Simulation summary

open-framework elemental silicon (Si24) (Cmcm, no. 63), +3.38% [010]/[001] shear strain
functional: DFT-HSE06
computed band gap: 1.0 eV
experimental value: unstrained Si (Si24, Cmcm): band gap = 1.35 eV (quasi-direct)

Fe3PdB2 (Fmm2)
functional: DFT-HSE06
density of states within about 0.2 eV of the Fermi level: 0.291 states/eV per atom
spin polarisation near the Fermi level: -12.28 %
largest spin moment on one atom: 3.187 μB